DFT results

[TM] CaGe2P2 (R-3m, No. 166), isolated sheet, 1-layer-thick film: calculated smallest direct gap = 1.733 eV
[DFT (PBEsol)] zirconium vanadium manganese germanide Zr2VMnGe2 (P-4m2, No. 115), (0 0 1) slab, t_film = 21.2 Å (remark: doubtful): surface energy = 2.00 J/m²
[HISS] intermetallic Sc4Pt2AgZn (11-20) (R-3m, No. 166), t_film = 11.6 Å (remark: doubtful: it includes the strain energy of another functional's geometry): surface energy = 1.30 J/m²
[DFT (PBEsol)] intermetallic SrCu, (11-20) surface slab, t ≈ 8 Å, outermost Cu atoms replaced with Ag: work function = 3.07 eV
[HSE06 hybrid DFT] Cu8GaAl2 (P-1), (100) surface, 7.1 Å film: calculated band gap = 0.00 eV
[r2SCAN meta-GGA] LiRh4ZnGa2 (P4/mmm): lattice constant a = 4.204 Å, lattice constant c = 5.952 Å, density = 9.843 g/cm³, mean distance to the nearest neighbour = 2.574 Å, mean distance from Li to its 8 nearest neighbours = 2.573 Å
[HSE06+D3(BJ)] TiSn3S2Se6 (P3m1), neutral Se-on-S antisite (site 2 of 2), 36-atom cell, from the pure elements (remark: doubtful: it includes the strain energy of another functional's geometry): formation energy = 0.14 eV
[DFT (PBEsol)] scandium gallium germanide Sc4Ga3Ge (Pmm2, No. 25), neutral Sc-on-Ga antisite defect (Sc(Ga)) (site 1 of 3), 32-atom supercell, elemental reference states: formation energy = 2.32 eV
[r2SCAN meta-GGA] intermetallic ScCo4Al (F-43m, No. 216): density of states within about 0.4 eV of the Fermi level = 0.914 states/eV per atom, spin polarisation near the Fermi level = -47.10 %, largest spin moment on one atom = 1.704 μB
[PET-MAD-S 1.6 (machine-learned potential)] intermetallic Mg2PdAu3Zn10 (Cm, No. 8): bulk modulus = 82 GPa
[DFT (PBEsol)] ceria (CeO2) (Fm-3m), C substituting for O, 2.5% C: lattice constant a = 5.408 Å, mean distance from the doped site to its 4 nearest neighbours = 2.423 Å, change in volume per atom = 0.559 %
[PET-OMAD-S (machine-learned potential)] barium platinum gallium antimonide Ba2Pt4Ga3Sb (C222, No. 21), neutral Ga-on-Ba antisite defect (Ga(Ba)), 30-atom supercell, elemental reference states: formation energy = 2.90 eV